We ran DFT (PBEsol) on hexagonal Ni3Sn in P63/mmc, no. 194 (pressure: 8 GPa) and found that its density of states within about 0.2 eV of the Fermi energy is 0.544 states/eV per atom. When Y3Ru2Zn4 in C2/m (+2% biaxial strain in the (001) plane) is calculated with HSEsol, the density of states within about 0.2 eV of the Fermi energy is 0.437 states/eV per atom, the energy difference ΔE with respect to the unstrained lattice is 5.312 meV atom⁻¹ and the average in-plane stress (tensile positive) is 2.244 GPa. When triclinic W2Mo2Ni in P1, no. 1 (-0.75% equibiaxial strain in (001)) is calculated with DFT (PBEsol) (remark: doubtful: it relaxed to a cell whose proportions differ from the given one's by over 8%), the density of states within about 0.2 eV of the Fermi energy is 1.050 states/eV per atom, the energy difference ΔE with respect to the unstrained lattice is 1.637 meV atom⁻¹ and the average in-plane stress (tensile positive) is -2.136 GPa. When cubic SnNi3S4 in P-43m, no. 215 is calculated with vdW-DF-C09, the density of states within about 0.2 eV of the Fermi energy is 0.897 states/eV per atom, the VRH shear modulus G is 31.50 GPa, the isotropic Young's modulus in the Voigt–Reuss–Hill (VRH) scheme is 82.27 GPa, the elastic stiffness c11 is 118.6 GPa, the elastic stiffness c12 is 46.73 GPa and the elastic stiffness c44 is 28.85 GPa. When tetragonal Ti4TaC5 in I4/m, no. 87 is calculated with r2SCAN meta-GGA, the density of states within about 0.2 eV of the Fermi energy is 0.199 states/eV per atom. We ran r2SCAN meta-GGA on cubic MgAu2In in Fm-3m, no. 225 and found that its density of states within about 0.2 eV of the Fermi energy is 0.254 states/eV per atom and its mean Fermi velocity ⟨v_F⟩ is 14.10 10⁵ m/s. We ran vdW-DF-cx on hexagonal YIr2In in P63/mmc, no. 194 (in the unit cell of YNi2In) and found that its density of states within about 0.2 eV of the Fermi energy is 1.101 states/eV per atom. We ran HISS on hexagonal NiS2 (nickel disulphide) in P63mc, no. 186 (uniaxial strain ε = -3.6% along [11-20]) and found that its density of states within about 0.2 eV of the Fermi energy is 0.132 states/eV per atom.